crystal & symmetry & case & functional & remark & result \\
\hline
hydroxylated bixbyite Y$_2$O$_3$(111) substrate with 3.1 × 10¹⁴ bridging OH groups/cm² & - & C atom (in C5H7O2; bonded to H and 2 C) of reacted acetylacetone (enol) (split into C5H7O2 (on Y) and H (on O)), coverage = 0.52/nm2 & HSE06 ΔSCF on r2SCAN+rVV10 geometries & its lab check passed, but had no case like this; other products may be lower & E$_B$(C 1s) (adsorbate-free surface E$_{vac}$ = 0, calibrated to one experimental line) 288.60 eV \\
amorphous InGaZnO4 with 6.9 OH per nm² & - & loss peak (mostly the O-H stretch of hydrogen-bonded OH bonded to Ga) in the infrared difference spectrum (after less before, reacting groups only, field normal to the surface, 20 cm-1 line width) of the step O-ZrCl3* + H2O → O-ZrCl2(OH)* + HCl (earlier: ZrCl4 binds at O-H and loses Cl as HCl), 1.2 nm² cell & r2SCAN+rVV10 & such values missed their lab check in r2SCAN+rVV10; one small patch, and a learned potential made the glass; other bonds also changed, which the equation doesn't show; the product may have lower forms & harmonic vibrational frequency 3652 1/cm \\
uncovered (110) face of molybdenum & - & band of the symmetric Mo-C stretch of CH3 bonded to three Mo (one mode per cell) at the reacting site after the step NMe2* → NMe* + CH3* (earlier: NMe2 is adsorbed alone), A$_{cell}$ = 1.1 nm² & rev-vdW-DF2 & the product may have lower forms & average length of the bonds undergoing the stretching vibration 2.350 Å \\
am-Ga$_2$O$_3$ & - & Ga atom (bonded to 4 O; 3.78 Å from the defect) at an O vacancy with one H 2.3 Å away (charge -1; as H on metal; the missing O was bonded to 3 Ga; the metals nearest to the vacant site are Ga at 1.0 Å, Ga at 1.7 Å, Ga at 3.0 Å, Ga at 3.5 Å and Ga at 3.6 Å) & HSE06 on r2SCAN geometries & such values missed their lab check; a learned potential made the glass; metals trap two of the electrons; includes a lasting rearrangement of the glass & ⁷¹Ga quadrupole coupling C_Q (eQV_zz/h) -29.0 MHz \\
amorphous In-Ga-Zn oxide (In:Ga:Zn = 2:3:1) & - & In atom (bonded to 5 O; 3.92 Å from the defect) at an O vacancy holding one H (charge -1; as H on metal; the missing O was bonded to 2 In, 1 Ga and 1 Zn; nearest metals In at 1.7 Å, Zn at 2.2 Å, Ga at 2.3 Å, In at 3.1 Å and Ga at 3.4 Å) & r2SCAN & not checked against measurements; a learned potential made the glass; it may ionize in a larger cell; metals trap two of the electrons, and in HSE06 such forms are almost never as stable as charge +1; without the cell's charged background, about 0.2 eV higher per unit of positive charge; with the core hole its sign may differ & initial-state In 1s core-level shift (CLS) from the mean In binding energy in the defect-free film -0.14 eV; In 1s binding energy shift without final-state effects, relative to the same atom in the absence of the defect 0.05 eV \\
amorphous In-Ga oxide (In:Ga = 1:5) & - & O atom (bonded to 1 In and 2 Ga; 3.80 Å from the defect) at an O vacancy (charge +2; the missing O was bonded to 1 In and 2 Ga; nearest metals Ga at 2.2 Å, In at 2.3 Å, Ga at 2.7 Å, Ga at 2.9 Å and Ga at 3.3 Å) & LAK on r2SCAN geometries & such values missed their lab check; a learned potential made the glass & nuclear quadrupole coupling constant C_Q of ¹⁷O 6.00 MHz \\
zinc blende ZnS & - & pair made of a vacant S site and Cl replacing S (Va$_{S}$–Cl$_{S}$), ground-state configuration in each charge state & r2SCAN & not checked against measurements & lowest principal value of the force dipole tensor at defect charge q = +1, Fermi level at the top of the valence band (positive when it dilates the crystal) -8.0 eV; intermediate principal component of the defect elastic dipole in charge state +1, Fermi energy at the valence-band maximum, positive for a defect that expands the host -3.4 eV; largest principal value of the elastic dipole tensor in charge state +1 with the Fermi level at the VBM (positive for lattice expansion) -0.5 eV \\
tetragonal molybdenum disilicide & I4/mmm, tetragonal & vanadium diffusing interstitially & optB86b-vdW on r2SCAN geometries & not checked against measurements; may not be converged with the cell's size & highest saddle-point energy along the V diffusion path relative to bulk V 6.37 eV \\
I substituting for one Ru atom at a depth of 0.3 Å in Ru(10$\bar{1}$1) & - & off-site relaxation of I & RPBE on rescaled rev-vdW-DF2 geometries & the same calculation in rev-vdW-DF2 missed its lab check on pure metals & substitution energy of I for Ru (I referenced to gas-phase HI minus ½ H$_2$, Ru to solid Ru) -0.67 eV; energy of segregation from the corresponding site 4.4 Å deep to this site (negative if favorable) -4.77 eV \\
IrSi & Pnma & dissolved In, rich limits set by the pure elements or spontaneous vacancies, ignoring other compounds & r2SCAN & not checked against measurements & equilibrium interstitial diffusion activation energy Q in the Ir-rich limit, measured from its lowest-energy site 4.59 eV; equilibrium interstitial diffusion activation energy Q in the Si-rich limit, measured from its lowest-energy site 4.68 eV \\
gaseous Ir(SiH3)2Cl3 & - & - & ωB97M-V//ωB97X-D3(BJ) & a species has a lower, rearranged form & lowest-energy spin multiplicity 1 \\
V2N & P-31m & dissolved Sn, rich limits set by the pure elements or spontaneous vacancies, ignoring other compounds & r2SCAN & not checked against measurements & equilibrium interstitial diffusion activation energy Q in the V-rich limit, measured from its lowest-energy site 5.30 eV; equilibrium interstitial diffusion activation energy Q in the N-rich limit, measured from its lowest-energy site 6.94 eV \\
wurtzite Al$_{0.67}$Sc$_{0.33}$N(0001) grown on Mo(110) and capped with Al(111), under short-circuit conditions & - & 8 cation planes thick, ordered alloy with zigzag chains of the rarer cation, bcc Mo and fcc Al strained to fit the film, abrupt single-domain model & r2SCAN+rVV10 & not checked against measurements; an electrode reconstructed; such voltages were far off in lab checks, mostly with the wrong sign & built-in bias from the top-minus-bottom electron barrier difference at zero electric displacement -0.18 V \\
wurtzite GaN & P63mc & B on Ga's site next to interstitial F, charge 0, spin 1/2, about Cs symmetry, nucleus: Ga with 4 N at 1.90 to 1.94 Å, 1.9 Å from the atom with the most spin, mean of 2 alike & DD-PBE0 on HSE06 geometries & - & ⁶⁹Ga nuclear quadrupole coupling eQV_zz/h -21.4 MHz; net spin within the atom's Voronoi cell -0.004 electrons \\
Sn-doped polar orthorhombic Hf$_{0.5}$Zr$_{0.5}$O$_2$ (Pca2₁) with Sn on 6.25% of cation sites & - & (111)-oriented film at 0% epitaxial strain, biaxial, one Hf$_{15}$Zr$_{15}$Sn$_2$O$_{64}$ special quasirandom structure, uniform switching through the Pbcm phase, oxygen ions passing through the cation planes & HSE06 on r2SCAN+rVV10 geometries & not checked against measurements & polarization reversal barrier 182.0 meV per formula unit \\
ferroelectric orthorhombic hafnium oxide & - & pair made of F replacing O and C replacing O (F$_{O}$–C$_{O}$), charge +2, spin 1/2, on the O site with 3 Hf at a mean 2.10 Å and the O site with 3 Hf at a mean 2.10 Å, about C1 symmetry, nucleus: Hf with 6 O at 2.09 to 2.30 Å and 1 C at 2.23 Å, 2.23 Å from the atom with the most spin & HSE06 & the electron may be partly the host's own; the isotropic part lacks core polarization & smallest-magnitude principal value of the ¹⁷⁷Hf hyperfine tensor 21.1 MHz; hafnium-177 hyperfine interaction tensor eigenvalue with the middle absolute value 21.9 MHz; ¹⁷⁷Hf principal hyperfine coupling constant (largest in magnitude) 42.9 MHz \\
Ir(CH$_2$CHCH$_2$)(CO)$_3$* → Ir(CH$_2$CCH$_2$)(CO)$_3$* + H* on Ir(111) already carrying 7.4 × 10¹⁴ O adatoms/cm² & - & lateral cell area: 1.61 nm² & rev-vdW-DF2 & this method missed its lab check on clean surfaces' barriers; the barrier may be far too high, as the path may not begin at the reactant's lowest pose & apparent activation barrier, referenced to the gas-phase reactant -1.76 eV; transition-state destabilisation relative to the clean surface, both energies referenced to the gas (positive = less stable) 1.71 eV \\
4H-silicon carbide & - & pair made of F replacing C and B replacing Si (F$_{C}$–B$_{Si}$), 4H polytype, charge +1, spin 1/2, on the hexagonal site of Si and the quasi-cubic site of C, about C1 symmetry, nucleus: Si with 1 F at 1.83 Å and 3 C at 1.83 to 1.85 Å, 3.47 Å from the atom with the most spin & HSE06 & this charge is never the stable one; the isotropic part lacks core polarization & weakest principal silicon-29 hyperfine coupling -1.43 MHz; middle principal silicon-29 HFC value by magnitude -2.01 MHz; ²⁹Si HF tensor principal value A$_{ii}$ (largest in magnitude) -17.5 MHz \\
amorphous oxide of In and Ga in the atomic ratio 3:1 & - & O atom (bonded to 2 In and 1 Ga; to 1 In and 2 Ga without the defect; 2.43 Å from the defect) at interstitial H (charge -1; as a hydroxyl; nearest metals Ga at 2.3 Å, In at 2.6 Å, In at 2.8 Å, Ga at 3.0 Å and In at 3.3 Å) & r2SCAN & not checked against measurements; a learned potential made the glass; the structure isn't a minimum in HSE06; it may ionize in a larger cell; metals trap two of the electrons, and in HSE06 such forms are almost never as stable as charge +1; includes a lasting rearrangement of the glass; without the cell's charged background, about 0.2 eV higher per unit of positive charge; with the core hole its sign may differ & initial-state O 1s core-level shift (CLS) from the mean O binding energy in the defect-free film -0.12 eV; O 1s binding energy shift without final-state effects, relative to the same atom in the absence of the defect -0.27 eV \\
dimerized Si(100) (2×1) with a single Cl chemisorbed on every dimer atom & - & one impact of a neutral 25 eV Ne atom, normal incidence at 0 K, aimed 0.1 Å off the highest Si, the path missing an Cl 1.9 Å above the top by 0.75 Å and a top-level Si by 0.10 Å, when the force on the projectile is largest & HSE06 on r2SCAN geometries & not checked against measurements; one trajectory, not a mean & potential energy change ΔE$_{pot}$ from the resting slab and far-off projectile 12.16 eV \\
isolated Sb adatom on Hf(0001) at an A step (square microfacet) & - & - & RPBE & the slab's magnetism may be an artefact & step-foot site energy referenced to the terrace -0.554 eV \\
AlAs (F-43m) with Sn on 3.12% of the Al sites (6.8×10²⁰ cm⁻³) & - & periodic array of neutral dopants, at the undoped r2SCAN lattice, no spin-orbit coupling & TASK on r2SCAN geometries & not checked against measurements; one dopant per cell can't show mixed charge states; dopant states pin the Fermi level, so the carrier count is an estimate & number of free electrons per dopant atom 0.14 \\
In diffusion in bulk Rh & - & - & r2SCAN & this method missed its lab check & In_Rh–V_Rh pair migration barrier 1.88 eV \\
substrate-free ZrO$_2$ film 6 cation layers thick, cut parallel to the (010) plane of the monoclinic P21/c crystal & - & 1 × 3 O removed and 1 × 2 N added per 27 Å² of each surface & r2SCAN+rVV10 & not checked against measurements & average bond length of 4-fold coordinated surface O 2.21 Å; average q$_{Bader}$ of surface O bound to 4 cations -1.39 e \\